Simulation summary

Compound & Symmetry & Method & Computed SOC-corrected band gap [eV] \\
\hline
LaPt2SnSb & P4/nmm & HSE & 0.00 \\